Computed values

Co4PdPt5Ni2 (space group P1) | HSE (remark: doubtful: it includes the strain energy of another functional's geometry) | energy of mixing from Co2Pd3Ni and Co2Pt3Ni in the Cm structure -0.572 meV/atom